Within r²SCAN, Ba3Al5 (10-11) (P63/mmc, no. 194) (outermost layer a half layer of Ba, subsurface Ba and Al) is found to have a surface energy γ of 0.73 J/m^2. The (101) surface of Ba2SiS4 (barium orthothiosilicate) (Pnma, no. 62) (outermost layer 2 S, subsurface Ba and S) was studied in r2SCAN+rVV10, where its out-of-plane displacement of outer sulfur atoms (positive away from the slab centre) equals -0.03 Å. Within r2SCAN+rVV10 with HSE06 band edges, a Hg self-interstitial in cinnabar (mercury(II) sulfide) (P3221, no. 154) (in the growth limit that most favours this defect) is found to have a defect formation energy at mid-gap of 1.60 eV. A Li atom occupying a Mg lattice site in norsethite barium magnesium carbonate (R-3c, no. 167) was studied in r2SCAN with HSE06 band edges (remark: further charges may be stable), where its number of unpaired electrons in the 0 charge state equals 1 and its number of unpaired electrons in the -1 charge state equals 0.00. Within r2SCAN+rVV10 with HSE06 band edges, a P atom occupying a S lattice site in CdS (cadmium monosulfide) (P63mc, no. 186) (on the 2b lattice site, (x, y, z) = (1/3, 2/3, 0.96)) is found to have a number of unpaired electrons in the +2 charge state of 1, a number of unpaired electrons in the +1 charge state of 0.00, a number of unpaired electrons in the 0 charge state of 1 and a number of unpaired electrons in the -1 charge state of 0.00. Within r2SCAN+rVV10, La4SiAs2 (101) (I-42d, no. 122) (outermost layer LaAs, subsurface 2 La) is found to have a work function Φ of 2.90 eV. Within HSE, the (010) surface of SrPdO3 (C2221) (ending in half a plane of Sr2O2 over 2 O, from the bulk band edges) is found to have an ionisation energy of 5.77 eV. Within r2SCAN with HSE06 band edges, a F atom occupying an O lattice site in AgMoO2(PO4) (P21/c, no. 14) (Wyckoff 4e, fractional coordinates (0.04, 0.16, 0.76), defect formation energy minimized over allowed chemical potentials) is found to have a defect formation energy at mid-gap of -0.13 eV. Within r²SCAN, FeCr2Te4 (20-1) (C2/m, no. 12) (outermost layer Te, subsurface Cr) is found to have a magnetization integrated within the sphere around each topmost Cr atom of 3.36 Bohr magnetons and a magnetization integrated within the sphere around each topmost Fe atom of 3.32 Bohr magnetons. Within r²SCAN, ZnVSF5 (100) (P-1, no. 2) (outermost layer a half layer of F, subsurface a half layer of F, a half layer of V, a half layer of F, F, a half layer of F and S) is found to have a direction-averaged surface stress (tensile positive) of 0.2 N/m. Sr3V2H2O5 (101) (Immm, no. 71) (outermost layer a half layer of Sr, subsurface H, Sr and O) was studied in r²SCAN, where its direction-averaged surface stress (tensile positive) equals 0.6 N/m. Li3SrMnN3 (10-11) (R-3, no. 148) (outermost layer Li, subsurface N, from the bulk band edges) was studied in r²SCAN, where its ionisation energy equals 2.03 eV. Within r2SCAN with HSE06 band edges, Mg on Y's site in YOF (P21/c) is found to have a 300 K emission peak width (FWHM) for capture of a CBM electron by the 0 charge state of 0.65 eV. Within HSE, the (001) surface of SrLaAgSeS2 (Cmcm) (ending in half a plane of SrAgSe over S, from the bulk band edges) is found to have an electron affinity χ of 3.19 eV. The (-111) surface of Cu4NiSi2S7 (P1) (ending in S over Ni, from the bulk band edges) was studied in r²SCAN, where its ionisation energy equals 5.79 eV. FeCr2Se4 (001) (C2/m, no. 12) (outermost layer Se, subsurface Cr, from the bulk band edges) was studied in r²SCAN, where its ionisation energy equals 5.35 eV. HfNb2C2 (001) (Immm, no. 71) (outermost layer a half layer of Hf, subsurface C) was studied in r²SCAN, where its direction-averaged surface stress (tensile positive) equals 1.0 N/m. Within HSE, Na3InCl6 (10-11) (P-31c, no. 163) (outermost layer Cl, subsurface Na, from the bulk band edges) is found to have an ionisation energy of 8.18 eV. Y4PtS2 (100) (Cmcm, no. 63) (outermost layer Y4PtS2, subsurface Y4PtS2) was studied in r²SCAN, where its surface energy γ equals 1.33 J/m^2. Within r2SCAN with HSE06 band edges, a F atom occupying an O lattice site in CsNO2 (caesium nitrite) (P3121, no. 152) (remark: further charges may be stable) is found to have a number of unpaired electrons in the +1 charge state of 0.00 and a number of unpaired electrons in the 0 charge state of 1. Within HSE, the complex formed by a Ge atom occupying a Ga lattice site and a Ca atom occupying a Ga lattice site in alpha-gallium mononitride is found to have a binding energy E_b (Ca_Ga⁰ + Ge_Ga⁺ -> (Ca_Ga–Ge_Ga)⁺, positive if bound) of 0.23 eV and a binding energy E_b (Ca_Ga⁻ + Ge_Ga⁺ -> (Ca_Ga–Ge_Ga)⁰, positive if bound) of 0.55 eV. A F vacancy in Pb2(SO4)F2 (lead fluoride sulfate) (C2/c, no. 15) (in the growth limit that most favours this defect) was studied in r2SCAN with HSE06 band edges (remark: further charges may be stable), where its defect formation energy at mid-gap equals 0.81 eV. EuSn3 (110) (Pm-3m, no. 221) (outermost layer a half layer of Sn, subsurface EuSn) was studied in r²SCAN, where its magnetization integrated within the sphere around each topmost Eu atom equals 6.87 Bohr magnetons. An excess electron self-trapped as a small polaron in InGaO3 (R-3, no. 148) was studied in r²SCAN (remark: no self-trapped carrier was found), where its polaron binding energy equals 0.00 eV.